Crystal, Space group, Case, Theory, Work function [eV]
VTiAs, P4/nmm, "(101) slab, 9.5 Å film", LDA, 3.40
Cr5V3, P4/mmm, "(110) slab, 4.0 Å film", LDA, 4.65
TaIr2Ga, -, "(100) film, about 8 Å thick ({110} on the underlying tetragonal axes)", LDA, 4.81
Co3RbO6, C2/m, "(010) slab, 16.8 Å film", r2SCAN, 5.60